- reaction Ni(CH2CHCH2)(Cp)* → Ni(Cp)* + CH2CHCH2* on Ni/Si-terminated NiSi(111) precovered with 1.9 (Cp) per nm², surface cell area 1.54 nm²: optB88-vdW//rev-vdW-DF2 (remark: the same calculation in rev-vdW-DF2 missed its lab check on clean surfaces' barriers; DFT didn't follow the whole path) activation barrier from the adsorbed reactant 0.16 eV, energy of the transition state relative to the gas-phase reactant -2.00 eV
- reaction Al(CH3)2(Cp)* → Al(CH3)(Cp)* + CH3* on Al-terminated Ni2Al3(10-11): rev-vdW-DF2 (remark: this method missed its lab check; an adsorbate's ring lies on the surface, and has nearly left its metal) activation barrier from the adsorbed reactant 0.52 eV
- the reaction Al(N(CH3)2)3Cl* → Al(N(CH3)2)2Cl* + N(CH3)2* on Al/Cu-terminated θ-CuAl2(101): r2SCAN+rVV10//rev-vdW-DF2 (remark: the same calculation in rev-vdW-DF2 missed its lab check; the surface itself rearranges; the barrier may be too low, as DFT didn't follow the whole path) activation barrier from the adsorbed reactant 0.15 eV
- the reaction CH3CH2I* → CH3CHI* + H* on Ru(0001) precovered with 1.3 cod per nm², 1.59 nm² cell, cod: 1,5-cyclooctadiene: RPBE//rev-vdW-DF2 (remark: a lower path, on which other bonds change too, may exist; a reactant or product has no intact minimum; further bonds break past the saddle) activation barrier from the adsorbed reactant 0.99 eV
- IrCl(CO)₃* → Ir(CO)₃* + Cl* elementary reaction on Si-terminated IrSi ((011) facet, axes b < a < c) with an H precoverage of 10.2 per nm², surface cell area 1.57 nm²: r2SCAN+rVV10//rev-vdW-DF2 (remark: the same calculation in rev-vdW-DF2 missed its lab check on clean surfaces' barriers; the layer rearranges into a higher form than its reference, and a lower one may exist) activation barrier from the adsorbed reactant 0.46 eV, energy of the transition state less that on the clean surface, both relative to the gas 1.14 eV
- the reaction AlCl3* → AlCl2* + Cl* on Ir(111) precovered with 4.8 AlCl per nm², 1.03 nm² cell: RPBE//rev-vdW-DF2 (remark: an adsorbed state may be short-lived) activation barrier from the adsorbed reactant 0.40 eV
- CF₄* → CF₃* + F* on Rh(100): r2SCAN+rVV10//rev-vdW-DF2 (remark: the same calculation in rev-vdW-DF2 missed its lab check; the program warned about an electronic state) activation barrier from the adsorbed reactant 1.73 eV, energy of the transition state relative to the gas-phase reactant 1.49 eV
- scission of surface-bound SiCl₂(CH₃)₂ into surface-bound SiCl₂CH₃ and CH₃ on Ni(111): optB88-vdW//rev-vdW-DF2 (remark: the same calculation in rev-vdW-DF2 missed its lab check; only an estimate, as no saddle converged; further bonds break past the saddle) activation barrier from the adsorbed reactant 0.70 eV, energy of the transition state relative to the gas-phase reactant 0.05 eV
- the reaction CH2CCH2* → CH2CCH* + H* on Mo/Si-terminated tetragonal MoSi2(110): RPBE//rev-vdW-DF2 activation barrier from the adsorbed reactant 0.64 eV, energy of the transition state relative to the gas-phase reactant -0.74 eV
- reaction Al(CH3CH(CH2)CH3)(acac)* → Al(acac)* + CH3CH(CH2)CH3* on Al-terminated NiAl(100), acac: acetylacetonate: r2SCAN+rVV10//rev-vdW-DF2 (remark: the same calculation in rev-vdW-DF2 missed its lab check) activation barrier from the adsorbed reactant 1.50 eV
- reaction Co(acac)3* → Co(CH3C(O)CHC(CH2)O)(acac)2* + H* on Co/Si-terminated CoSi(100) precovered with 5.1 Cl per nm², 1.56 nm² cell, acac: acetylacetonate: RPBE//rev-vdW-DF2 (remark: the reactant is unbound in this method, so this means little) activation barrier from the adsorbed reactant 5.11 eV
- the reaction HCHO* → CH2* + O* on Si/Ti-terminated C54-TiSi2(131) (axes a < b < c): optB88-vdW//rev-vdW-DF2 (remark: the same calculation in rev-vdW-DF2 missed its lab check) activation barrier from the adsorbed reactant 0.81 eV, energy of the transition state relative to the gas-phase reactant -1.54 eV